Computed values

[PBE0-D3(BJ)//ωB97X-D3(BJ)] the gas-phase dissociative ionization e⁻ + SnHEt3 → SnHEt2 + C2H5⁺ + 2 e⁻ (remark: not checked against measurements): 0 K thermochemical threshold energy = 10.79 eV
[PBEsol] polar orthorhombic ZrO2 with Ge substituting for 6.25% of the cations, (001) film at -2% biaxial strain, one quasi-random Zr30Ge2O64 cell (remark: not checked against measurements): calculated electronic band gap (counting any defect levels) = 3.6 eV
[DD-RSH-CAM] In4AsP3 (No. 215), interstitial hydrogen, an ordered alloy: d_min(H–P), q = +1 = 1.43 angstrom, d_min(H–In), q = -1 = 2.14 angstrom
[PBE0-D3(BJ)//ωB97X-D3(BJ)] gas-phase ion-pair formation e⁻ + ZnH(tBu) → ZnH⁻ + tBu⁺ + e⁻ (remark: not checked against measurements): 0 K thermochemical threshold energy = 8.32 eV
[HISS] C (Fd-3m), Ga on C's site, net spin 1 μB at charge 0 and 0 μB at charge -1 (remark: this method missed its lab check): acceptor ionization energy (0/−1) = 1.20 eV, (0/−1) charge transition level below the CBM = 4.81 eV
[ωB97M-V//ωB97X-D3(BJ)] the gas-phase dissociation MoO2Cl(NH2)⁺ → MoO2(NH2)⁺ + Cl (remark: not checked against measurements): ΔE of dissociation at 0 K = 2.45 eV
[r2SCAN+rVV10] amorphous SiO2 with a surface OH concentration of 4.1 × 10¹⁴ cm⁻², etch step (*O)3SiF + H2O(g) + H2O(g) → (*O)2SiF(OH) + *OH + H2O(g) (H2O breaking the Si-O back bond, with a second H2O as the proton's relay), at the Si that starts bonded to F at 1.58, O at 1.60, O at 1.61 and O at 1.63 Å, whose 1.61 Å bond breaks, 1.45 nm² cell (remark: one patch of a glass that a learned potential made; one site of one small amorphous model; other bonds change too; the reference surface relaxed to a lower form; the surface is metastable, as it has a lower form): equilibrium length of the product's new Si-O bond = 1.62 angstrom, equilibrium length of the product's new O-H bond = 0.98 angstrom
[ωB97M-V/C-PCM//B3LYP-D4 with no outer waters and a literature proton hydration energy] the aqueous equilibrium C10H13N2O8³⁻ ⇌ C10H12N2O8⁴⁻ + H⁺, ligand, in any protonation state: ethylenediaminetetraacetate (remark: the same calculation in ωB97M-V/SMD missed its lab check): negative base-10 logarithm of the acid dissociation constant at 25 °C = 17.2